DFT results

formula; symmetry; method; shear modulus [GPa]; Young's modulus [GPa]; Poisson ratio; density [g/cm³]; hydrostatic bulk modulus [GPa]; universal anisotropy index
K3CaHP2O8; C2/m; r²SCAN; 35.0; 87.2; 0.25; 2.77; 56.8; 0.93